[r2SCAN meta-GGA] Fe₅Ni₂ [I4/mmm, #139]: mean Bader basin volume (Fe) = 11.4 Å³, mean Bader basin volume (Ni) = 11.7 Å³
[r2SCAN meta-GGA] Ba₂Pd₄Ga₃Sn [P-4m2, #115]: energy of formation = -0.7 eV per atom
[r2SCAN+rVV10] KTlGeS₃ [C2/m, #12]: electron density of states mass = 1.8 m_e, effective density of conduction states at 300 K = 5.8e+19 per cm³, distance to the next conduction band = 0.91 eV, hole mass = 1.1 m_e, hole density of states mass = 2.7 m_e, effective density of valence states at 300 K = 1.1e+20 per cm³
[r2SCAN meta-GGA] Zr3Ti2Zn3 [Immm]: bulk modulus = 111 GPa
[r2SCAN meta-GGA] Y₃AuC [Pnma, #62]: colour CIELAB (L*) = 73, colour CIELAB (a*) = -2, colour CIELAB (b*) = 5, colour CIELAB (C*) = 5
[r2SCAN meta-GGA] Nb₂IrGa₃ [P6₃/mmc, #194]: elastic constant (C11) = 294 GPa, elastic constant (C12) = 131 GPa, elastic constant (C13) = 140 GPa, elastic constant (C33) = 338 GPa, elastic constant (C44) = 103 GPa
[r2SCAN meta-GGA] Fe2CoCuN [P4/mmm]: interband ε2 (3 eV) = 13, interband ε2 (5 eV) = 8.5
[r2SCAN meta-GGA] Ti₃CoZn₂ [P4/mmm, #123]: interband ε2 (3 eV) = 17, interband ε2 (5 eV) = 6.8
[r2SCAN+rVV10] RbZrS₂F [P2₁/m, #11]: nearest neighbours (Zr–F) = 2.00 Å, nearest neighbours (Zr–S) = 2.52 Å, nearest neighbours (Rb–F) = 2.70 Å
[r2SCAN meta-GGA] Yb₆Cu₁₆Al₇ [Fm-3m, #225]: calculated band gap with spin-orbit coupling = 0.00 eV
[r2SCAN meta-GGA] MnRh₃H₄ [Pm-3m, #221]: states at the Fermi level = 0.24 per eV per atom
[r2SCAN meta-GGA] Ca₂Ag₃Zn₅ [P-4m2, #115]: resistivity times mean free path along worst axis = 23.5 ×10⁻¹⁶ Ω m²
[r2SCAN meta-GGA] Ho₈CoIn₃ [P6₃mc, #186]: states at the Fermi level per eV per atom of its element (Ho 5d) = 0.078, states at the Fermi level per eV per atom of its element (Co 3d) = 0.044, states at the Fermi level per eV per atom of its element (In 5s) = 0.003, states at the Fermi level per eV per atom of its element (In 5p) = 0.040
[r2SCAN meta-GGA] La₂ZrNi₉ [R-3m, #166]: reflectance (450 nm) = 55 %, reflectance (550 nm) = 59 %, reflectance (633 nm) = 62 %, reflectance (650 nm) = 61 %
[r2SCAN meta-GGA] TiNb₂Si₆ [C222, #21]: colour CIELAB (L*) = 76, colour CIELAB (a*) = -3, colour CIELAB (b*) = 1, colour CIELAB (C*) = 3
[r2SCAN+U shifted to the HSE06 gap] CaNi(SO₄)₂ [C2/m, #12]: refractive index at long wavelengths = 1.65, electronic permittivity = 2.72, refractive index at 589 nm = 1.66, birefringence at long wavelengths = 0.028, birefringence at 589 nm = 0.029, Abbe number = 70